First-principles data

| Compound | Space group | System | Theory | Remark | Result |
|---|---|---|---|---|---|
| Sr₂RuGa₆ | P-3, trigonal | Hg dopant on a Ga site, 1 out of 18 | HSE06 | - | density of states within about 0.4 eV of the Fermi energy 0.342 states/eV per atom |
| BiIn₂GaS₆ | P2₁/m, monoclinic | (010) slab, 3.8 Å thick | r2SCAN | - | mean distance to the closest neighbouring atom 2.383 Å; slab thickness d between the centres of the outermost atoms 2.917 Å; min. internuclear distance 2.204 Å |
| α-Ta2C | P-3m1 | Cl substituting for C, 16.7% Cl | r2SCAN+D3(BJ)-ATM | - | density of states within about 0.4 eV of the Fermi energy 0.384 states/eV per atom |
| Ca₂SnO₄ | Pbam, orthorhombic | Sc dopant on a Sn site, 1 out of 4 | HSE06 | doubtful: it includes the strain energy of another functional's geometry | substitution energy -2.12 eV |
| Mg₂Cd₄SeTe₅ | Pmm2, orthorhombic | Au dopant on a Mg site (site 2 of 2), 1 out of 4 | AM05 | doubtful: it includes the strain energy of another functional's geometry | substitution energy 2.29 eV |
| HfSnSSe₃ | - | neutral antisite S on the Sn sublattice in a sheet, supercell of 24 atoms | HISS | doubtful | conduction band minimum below the vacuum level 5.15 eV |
| Mg₂Ag₃PdAl₄ | P1, triclinic | - | PBEsol | - | atomic volume 16.9 A^3/atom |
| BiF₃ | Cmcm, orthorhombic | (110) slab, 13.7 Å thick | LDA | doubtful: it includes the strain energy of another functional's geometry | γ_surf 0.57 J m-2 |
| hexagonal Gd₂O₃ | P-3m1, trigonal | Hf dopant on a Gd site, 1 out of 12 | r2SCAN | doubtful | net spin magnetic moment per cell 76.23 Bohr magnetons; highest spin magnetic moment among all atomic sites 6.723 Bohr magnetons |
| BaIr₂PdGa₄ | R-3m, rhombohedral | (11-20) slab, 8.5 Å thick | PBEsol | - | WF 3.96 eV |
| Zn3Ga2Se6 | R3 | neutral Ga vacancy (site 1 of 2), 44-atom cell | r2SCAN+D4 | doubtful: the moment doesn't fit the electron count, so bands are partly filled on this k-mesh | net spin magnetic moment per cell 2.458 Bohr magnetons; highest spin magnetic moment among all atomic sites 0.345 Bohr magnetons |
| Nb₄MoSi₃ | C2/c, monoclinic | - | HISS | - | density of states within about 0.4 eV of the Fermi energy 0.440 states/eV per atom |
| CsBrF₂ | P6₃/mmc, hexagonal | - | HSE06 | - | calculated E_gap 4.91 eV |
| YAl | Cmcm, orthorhombic | (001) slab, 6.6 Å thick | HSE06 | - | density of states within about 0.2 eV of the Fermi energy 0.511 states/eV per atom |
| Pb₄GeTe₅ | I4, tetragonal | (110) slab, 14.2 Å thick | r2SCAN+rVV10 | - | ionisation energy 4.66 eV |
| MoCrC₂ | P-3m1, trigonal | neutral antisite C on the Cr sublattice (site 2 of 2), supercell of 32 atoms | r2SCAN | - | density of states within about 0.4 eV of the Fermi energy 0.467 states/eV per atom |
| Y₂S₃ | Pnma, orthorhombic | (010) slab, 7.7 Å thick | HSE06 | - | mean distance to the closest neighbouring atom 2.641 Å; slab thickness d between the centres of the outermost atoms 7.778 Å; min. internuclear distance 2.586 Å |
| CsTl₂NbTe₄ | I-42m, tetragonal | (100) slab, 20.5 Å thick | r2SCAN | - | ionisation energy 5.33 eV |
| ScAgF₄ | P2₁/c, monoclinic | (010) slab, 10.3 Å thick | r2SCAN | doubtful: it includes the strain energy of another functional's geometry | γ_surf 0.67 J m-2 |
| SnSSe | P6₃mc, hexagonal | 2D form, 3 monolayers | PBE0@PBE | - | calculated smallest direct gap 2.287 eV |
| UPdGa | P-62m | (10-10) surface, 11.7 Å film | LDA | - | WF 3.56 eV |
| Y2IrNiAl | Imm2 | neutral Ir vacancy, 30-atom cell | r2SCAN | - | density of states within about 0.4 eV of the Fermi energy 0.729 states/eV per atom |
| Au₃SbBi₂ | Cmcm, orthorhombic | (100) slab, 20.4 Å thick | AM05 | doubtful: it includes the strain energy of another functional's geometry | γ_surf 0.67 J m-2 |
| Fe13Ge3 | Pm-3m | Al substituting for Fe (site 2 of 4), 1 in 26 | MACE-MPA-0 (machine-learned potential) | - | substitution energy -0.90 eV |
| Mg3Y3AuCu2 | P31m | neutral Au-on-Cu antisite, 27-atom cell | v2-sregTM | - | density of states within about 0.4 eV of the Fermi energy 0.842 states/eV per atom |
| Ca4Zn3In | I4/mmm | neutral Ca vacancy, 32-atom cell | HSE06 | doubtful | density of states within about 0.4 eV of the Fermi energy 0.517 states/eV per atom |
| Sc₄PtIn₃ | P4/mmm, tetragonal | (110) slab, 11.4 Å thick | BEEF-vdW | doubtful: it includes the strain energy of another functional's geometry | γ_surf 0.99 J m-2 |
| NbCoSi | P4/nmm, tetragonal | (001) slab, 12.3 Å thick | TM | - | density of states within about 0.2 eV of the Fermi energy 0.540 states/eV per atom |
| Fe₅Pt₂PdNi₂ | P4/mmm, tetragonal | (110) slab, 7.4 Å thick | r2SCAN | - | WF 4.75 eV |
| Ti₅CuSb₂ | C2/c, monoclinic | neutral antisite Sb on the Cu sublattice, pure-element reservoirs, 32-atom supercell | r2SCAN+D3(BJ)+SOC | doubtful: it includes the strain energy of another functional's geometry | energy of formation -1.85 eV |
| ScPdGa₄ | P2₁/m, monoclinic | - | r2SCAN | - | a 4.112 Å; unit-cell edge length b 6.643 Å; unit-cell parameter c 7.758 Å |
| Zr₂N | P-3m1, trigonal | (10-10) slab, 14.1 Å thick | LDA | - | density of states within about 0.2 eV of the Fermi energy 1.040 states/eV per atom |